DFT results

| Crystal | Symmetry | Theory | Result |
|---|---|---|---|
| Ti₃Ru intermetallic | Immm, #71 | r²SCAN | mean Bader atomic volume of titanium 12.8 Å³; mean Bader atomic volume of ruthenium 24.4 Å³ |
| La₃CO₂ | Fddd, #70 | r²SCAN | DOS at the Fermi level 0.24 per eV per atom |
| NaAg₂OsBr₈ (sodium silver osmium bromide) | P2/m, #10 | r²SCAN+rVV10 | number of electrons in occupied 4d states per Ag atom 9.8; EF-referenced center of mass of the occupied Ag 4d partial DOS -2.84 eV; number of electrons in occupied 5d states per Os atom 6.2; EF-referenced center of mass of the occupied Os 5d partial DOS -3.58 eV; number of electrons in occupied 4p states per Br atom 5.3; EF-referenced center of mass of the occupied Br 4p partial DOS -2.77 eV |
| Sc₃ZrSb₄ (scandium zirconium antimonide) | Cmmm, #65 | r²SCAN+rVV10 | color coordinate L* 72; a* 0.00; colour coordinate b* 1; metric chroma C*ab 1 |
| La₄YP₅ (lanthanum yttrium phosphide) | I4/m, #87 | r²SCAN+rVV10 | minimum yttrium–phosphorus bond distance d_min 2.91 angstrom; minimum lanthanum–phosphorus bond distance d_min 2.97 angstrom |
| Nb₆MnAl intermetallic | Pm3̄, #200 | r²SCAN | bulk elastic modulus 160 GPa |
| Ba₂Pt₅Au₅ intermetallic | Pmmm, #47 | r²SCAN | ε2^inter(0.5 eV) 21; ε2^inter(0.75 eV) 15; ε2^inter(1 eV) 17; ε2^inter(1.25 eV) 27; ε2^inter(1.5 eV) 28; ε2^inter(2 eV) 22 |
| ordered Hf₀.₅Zr₀.₅Ag₂ | P4/mmm, #123 | r²SCAN | ħω_p 3.12 eV; root mean square (RMS) electron velocity on the Fermi surface 4.69 ×10⁵ m/s; product of resistivity and mean free path 25.0 ×10⁻¹⁶ Ω m²; ωp,min 2.57 eV; maximum Drude plasma frequency 3.36 eV; ρλ product along the best axis 21.1 ×10⁻¹⁶ Ω m² |